[DFT (LDA)] TiAuZnIn (F-43m, no. 216): density of states within about 0.2 eV of the Fermi level = 0.856 states/eV per atom, mean Fermi velocity = 2.199 10⁵ m/s
[hybrid DFT (HSE06)] AuPt (P-6m2, no. 187): density of states within about 0.2 eV of the Fermi level = 0.631 states/eV per atom, mean Fermi velocity = 5.152 10⁵ m/s
[DFT (r2SCAN)] Ta2AlC (R3m, no. 160): density of states within about 0.2 eV of the Fermi level = 0.304 states/eV per atom, mean Fermi velocity = 6.111 10⁵ m/s, Drude plasma energy (mean over directions) = 5.073 eV, Drude plasma energy (in the basal plane) = 5.964 eV, Drude plasma energy (along c) = 2.466 eV, resistivity times mean free path, ρλ (mean over directions) = 13.80 10⁻¹⁶ Ω m²
[DFT-PBEsol] Mg5Cu (P-62m): density of states within about 0.2 eV of the Fermi level = 0.283 states/eV per atom, Drude plasma energy (mean over directions) = 6.213 eV, Drude plasma energy (in the basal plane) = 5.951 eV, Drude plasma energy (along c) = 6.708 eV, resistivity times mean free path, ρλ (mean over directions) = 13.18 10⁻¹⁶ Ω m², resistivity times mean free path, ρλ (in the basal plane) = 14.12 10⁻¹⁶ Ω m²
[hybrid DFT (HSE06)] Y2PdCuAl4 (Amm2, no. 38): density of states within about 0.2 eV of the Fermi level = 0.226 states/eV per atom
[hybrid DFT (HSE06)] SrPt3P (P4mm): density of states within about 0.2 eV of the Fermi level = 0.499 states/eV per atom, shear modulus (Hill average) = 22.46 GPa, Young's modulus (Hill average) = 63.81 GPa, elastic constant C11 = 176.5 GPa, elastic constant C12 = 76.95 GPa, elastic constant C13 = 134.8 GPa
[AM05] V2TiMoSi4 (Pmm2): density of states within about 0.2 eV of the Fermi level = 0.649 states/eV per atom
[DFT-PBEsol] ordered Ti2.5Hf0.5Sb (P-4m2, no. 115) (remark: doubtful: the average over energy may be far from the value at the Fermi level itself, and can even change the other way): density of states within about 0.2 eV of the Fermi level = 1.588 states/eV per atom
[optPBE-vdW] Nb3Ge5As (C2): density of states within about 0.2 eV of the Fermi level = 0.375 states/eV per atom
[MS0] MgAl (Cmcm, no. 63) (remark: doubtful: it relaxed to a cell whose proportions differ from the given one's by over 8%): density of states within about 0.2 eV of the Fermi level = 0.368 states/eV per atom, mean Fermi velocity = 10.21 10⁵ m/s
[optB88-vdW] Hf2PTe2 (R-3m, no. 166), lattice parameters set to Hf2PSe2 values: density of states within about 0.2 eV of the Fermi level = 0.346 states/eV per atom
[hybrid DFT (HSE06)] MgSc2Hf (P4/mmm): density of states within about 0.2 eV of the Fermi level = 0.628 states/eV per atom, mean Fermi velocity = 3.265 10⁵ m/s
[WC] Ta5Pt3 (Cmmm, no. 65): density of states within about 0.2 eV of the Fermi level = 0.766 states/eV per atom
[MS2] Ti3Mo2Pt (P4/mmm, no. 123), P = 6 GPa: density of states within about 0.2 eV of the Fermi level = 0.988 states/eV per atom
[BEEF-vdW] LaPdZnGe2 (I-4m2, no. 119), (110)-plane biaxial strain: +2%, cell clamped out of plane: density of states within about 0.2 eV of the Fermi level = 0.288 states/eV per atom, energy relative to the unstrained cell = 8.978 meV/atom, mean in-plane stress, positive in tension = 3.483 GPa
[hybrid DFT (HSE06)] NbMo4 (R-3m, no. 166): density of states within about 0.2 eV of the Fermi level = 0.386 states/eV per atom, shear modulus (Hill average) = 115.6 GPa, Young's modulus (Hill average) = 303.1 GPa, elastic constant C11 = 413.1 GPa, elastic constant C12 = 177.9 GPa, elastic constant C13 = 207.9 GPa
[DFT (LDA)] TiPtRu2 (P4/mmm, no. 123): density of states within about 0.2 eV of the Fermi level = 0.999 states/eV per atom, mean Fermi velocity = 4.192 10⁵ m/s
[LAK] Mg3Pd2AuGa3 (P-62m): density of states within about 0.2 eV of the Fermi level = 0.307 states/eV per atom
[r2SCAN+D3(BJ)-ATM] Nb5In (P4/mmm, no. 123), +3.6% (001) biaxial strain: density of states within about 0.2 eV of the Fermi level = 0.736 states/eV per atom, energy relative to the unstrained cell = 38.14 meV/atom, mean in-plane stress, positive in tension = 8.769 GPa
[hybrid DFT (HSE06)] Ge4PbC3 (P3m1, no. 156), lattice parameters set to Ge4SnC3 values (remark: doubtful): density of states within about 0.2 eV of the Fermi level = 0.091 states/eV per atom
[DFT-PBEsol] Ta4CN3 (P2/m, no. 10): density of states within about 0.2 eV of the Fermi level = 0.290 states/eV per atom, shear modulus (Hill average) = 214.6 GPa, Young's modulus (Hill average) = 536.1 GPa, Poisson's ratio (Hill average) = 0.249, longitudinal speed of sound in a polycrystal = 6.475 km/s, transverse speed of sound in a polycrystal = 3.742 km/s
[DFT (r2SCAN)] Y2PdN2 (I4/mmm): density of states within about 0.2 eV of the Fermi level = 0.021 states/eV per atom
[DFT (LDA)] ordered Ba0.5Sr0.5Zn2 (Imm2, no. 44): density of states within about 0.2 eV of the Fermi level = 0.626 states/eV per atom
[DFT (r2SCAN)] IrGe2 (Pnnm): density of states within about 0.2 eV of the Fermi level = 0.393 states/eV per atom, Drude plasma energy (mean over directions) = 5.044 eV, resistivity times mean free path, ρλ (mean over directions) = 13.26 10⁻¹⁶ Ω m²
[DFT (r2SCAN)] WRuPtPd (Pmmm, no. 47): density of states within about 0.2 eV of the Fermi level = 0.805 states/eV per atom, mean Fermi velocity = 3.390 10⁵ m/s
[AM05] Y2NiZnSi2 (Pmm2, no. 25): density of states within about 0.2 eV of the Fermi level = 0.669 states/eV per atom
[DFT-PBEsol] PbSi4C4Sn (P3m1, no. 156), lattice parameters set to GeSi4C4Sn values: density of states within about 0.2 eV of the Fermi level = 0.357 states/eV per atom
[DFT-PBEsol] Ga3As2Sb (P3m1, no. 156), lattice parameters set to In3As2Sb values: density of states within about 0.2 eV of the Fermi level = 0.071 states/eV per atom
[r2SCAN+rVV10] Fe6AlGe (P4/mmm, no. 123): density of states within about 0.2 eV of the Fermi level = 0.438 states/eV per atom, spin polarisation near the Fermi level = 11.91 %, largest spin moment on one atom = 2.626 μB
[rVV10] ZrMoSe3Te (P3m1, no. 156), [1-100]–[0001] shear strain: +4.5%: density of states within about 0.2 eV of the Fermi level = 0.381 states/eV per atom, energy relative to the unstrained cell = 1.168 meV/atom, shear stress = 0.339 GPa
[r2SCAN-L] BaPd2P2 (P4/mmm, no. 123), lattice parameters set to CaPd2P2 values: density of states within about 0.2 eV of the Fermi level = 0.319 states/eV per atom
[optB86b-vdW] Ti2HfC (P63/mmc): density of states within about 0.2 eV of the Fermi level = 0.662 states/eV per atom